First-principles data

1. Ta<sub>2</sub>AsS<sub>10</sub> (space group P2<sub>1</sub>2<sub>1</sub>2, No. 18): DFT-HSE06 (remark: or more) HSE06-calculated hole mass m<sub>h</sub> along the highest-mass direction 50 mₑ
2. Ga<sub>8</sub>O<sub>18</sub>B<sub>4</sub> (space group Cm, No. 8): DFT-HSE06 (remark: or more) HSE06-calculated hole mass m<sub>h</sub> along the highest-mass direction 50 mₑ